scalar-relativistic r2SCAN gives an isolated pair of neutral Be and Ru atoms (lowest electronic state found) a highest occupied orbital energy (1.5 Å apart) of -4.88 eV, a highest occupied orbital energy (1.6 Å apart) of -4.65 eV and a highest occupied orbital energy (1.8 Å apart) of -4.34 eV. scalar-relativistic r2SCAN predicts that an isolated F⁰–Ca⁰ atom pair (putative electronic ground state) has a highest occupied orbital energy (0.125 Å apart) of -4.03 eV, a highest occupied orbital energy (0.15 Å apart) of -4.26 eV, a highest occupied orbital energy (0.2 Å apart) of -4.51 eV, a highest occupied orbital energy (0.25 Å apart) of -4.58 eV, a highest occupied orbital energy (0.3 Å apart) of -4.69 eV and a highest occupied orbital energy (0.35 Å apart) of -2.96 eV. scalar-relativistic r2SCAN gives an isolated pair of neutral Kr and Nb atoms (lowest electronic state found) a highest occupied orbital energy (1.3 Å apart) of -3.48 eV, a highest occupied orbital energy (1.4 Å apart) of -3.64 eV, a highest occupied orbital energy (1.5 Å apart) of -3.61 eV, a highest occupied orbital energy (1.6 Å apart) of -3.39 eV, a highest occupied orbital energy (1.8 Å apart) of -3.29 eV and a highest occupied orbital energy (2 Å apart) of -3.26 eV. scalar-relativistic r2SCAN predicts that an isolated Cu⁰–Ga⁰ atom pair (putative electronic ground state) has a highest occupied orbital energy (0.25 Å apart) of -6.48 eV, a highest occupied orbital energy (0.3 Å apart) of -5.88 eV, a highest occupied orbital energy (0.35 Å apart) of -3.51 eV, a highest occupied orbital energy (0.4 Å apart) of -2.82 eV, a highest occupied orbital energy (0.45 Å apart) of -2.20 eV and a highest occupied orbital energy (0.5 Å apart) of -2.42 eV. scalar-relativistic r2SCAN predicts that an isolated pair of neutral Ne and Hf atoms (lowest electronic state found) has a highest occupied orbital energy (1.2 Å apart) of -2.97 eV, a highest occupied orbital energy (1.3 Å apart) of -2.87 eV, a highest occupied orbital energy (1.4 Å apart) of -2.85 eV, a highest occupied orbital energy (1.5 Å apart) of -2.86 eV, a highest occupied orbital energy (1.6 Å apart) of -2.90 eV and a highest occupied orbital energy (1.8 Å apart) of -3.02 eV. scalar-relativistic r2SCAN gives an isolated Y⁰–Ag⁰ atom pair (putative electronic ground state) a highest occupied orbital energy (1.3 Å apart) of -3.57 eV, a highest occupied orbital energy (1.4 Å apart) of -3.49 eV, a highest occupied orbital energy (1.5 Å apart) of -3.44 eV, a highest occupied orbital energy (1.6 Å apart) of -3.33 eV, a highest occupied orbital energy (1.8 Å apart) of -3.01 eV and a highest occupied orbital energy (2 Å apart) of -3.48 eV. scalar-relativistic r2SCAN predicts that an isolated Co⁰–Rb⁰ atom pair (putative electronic ground state) has a highest occupied orbital energy (0.6 Å apart) of -3.04 eV, a highest occupied orbital energy (0.7 Å apart) of -2.59 eV, a highest occupied orbital energy (0.8 Å apart) of -3.48 eV, a highest occupied orbital energy (0.9 Å apart) of -5.07 eV, a highest occupied orbital energy (1 Å apart) of -6.38 eV and a highest occupied orbital energy (1.1 Å apart) of -5.64 eV. scalar-relativistic r2SCAN gives an isolated Ar⁰–Br⁰ atom pair (putative electronic ground state) a highest occupied orbital energy (0.5 Å apart) of -3.50 eV, a highest occupied orbital energy (0.6 Å apart) of -3.07 eV, a highest occupied orbital energy (0.7 Å apart) of -3.40 eV, a highest occupied orbital energy (0.8 Å apart) of -3.80 eV, a highest occupied orbital energy (0.9 Å apart) of -2.40 eV and a highest occupied orbital energy (1 Å apart) of -1.41 eV. scalar-relativistic r2SCAN gives an isolated Co⁰–Te⁰ atom pair (putative electronic ground state) a highest occupied orbital energy (2.2 Å apart) of -5.53 eV. scalar-relativistic r2SCAN gives an isolated K⁰–Pb⁰ atom pair (putative electronic ground state) a highest occupied orbital energy (1.3 Å apart) of -3.15 eV, a highest occupied orbital energy (1.4 Å apart) of -3.04 eV, a highest occupied orbital energy (1.5 Å apart) of -2.95 eV, a highest occupied orbital energy (1.6 Å apart) of -2.88 eV, a highest occupied orbital energy (1.8 Å apart) of -2.77 eV and a highest occupied orbital energy (2 Å apart) of -2.69 eV. scalar-relativistic r2SCAN gives an isolated B⁰–Nb⁰ atom pair (putative electronic ground state) a highest occupied orbital energy (1.5 Å apart) of -3.85 eV and a highest occupied orbital energy (1.6 Å apart) of -3.87 eV. scalar-relativistic r2SCAN predicts that an isolated V⁰–I⁰ atom pair (putative electronic ground state) has a highest occupied orbital energy (2.2 Å apart) of -4.03 eV. scalar-relativistic r2SCAN gives an isolated pair of neutral Nb and Sb atoms (lowest electronic state found) a highest occupied orbital energy (0.8 Å apart) of -4.71 eV, a highest occupied orbital energy (0.9 Å apart) of -4.89 eV, a highest occupied orbital energy (1 Å apart) of -4.74 eV, a highest occupied orbital energy (1.1 Å apart) of -4.07 eV, a highest occupied orbital energy (1.2 Å apart) of -3.38 eV and a highest occupied orbital energy (1.3 Å apart) of -3.97 eV. scalar-relativistic r2SCAN predicts that an isolated Ir⁰–Hg⁰ atom pair (putative electronic ground state) has a highest occupied orbital energy (1 Å apart) of -5.89 eV, a highest occupied orbital energy (1.1 Å apart) of -5.40 eV, a highest occupied orbital energy (1.2 Å apart) of -5.07 eV, a highest occupied orbital energy (1.3 Å apart) of -4.65 eV, a highest occupied orbital energy (1.4 Å apart) of -4.62 eV and a highest occupied orbital energy (1.5 Å apart) of -4.74 eV. scalar-relativistic r2SCAN predicts that an isolated Kr⁰–Pb⁰ atom pair (putative electronic ground state) has a highest occupied orbital energy (1.4 Å apart) of -3.57 eV, a highest occupied orbital energy (1.5 Å apart) of -3.56 eV, a highest occupied orbital energy (1.6 Å apart) of -3.54 eV, a highest occupied orbital energy (1.8 Å apart) of -3.54 eV, a highest occupied orbital energy (2 Å apart) of -3.59 eV and a highest occupied orbital energy (2.2 Å apart) of -3.67 eV. scalar-relativistic r2SCAN predicts that an isolated C⁰–I⁰ atom pair (putative electronic ground state) (remark: the basis may hold a barely bound electron too tightly) has a highest occupied orbital energy (0.15 Å apart) of -0.79 eV.